Computed values

With r2SCAN+rVV10, we obtain for Ta/1H-WSe2 monolayer with one upper-face Se monovacancy (one Ta atom, no substrate) (activated state for permeation through the membrane) a height above the sheet's mid-plane of -3.59 Å, a Bader charge of Ta of 0.71 e, a Hirshfeld moment of Ta of 3.28 μB, a net spin moment of 3 μB, a shortest Ta-Se distance of 2.59 Å and a deformation energy of the sheet of 0.17 eV.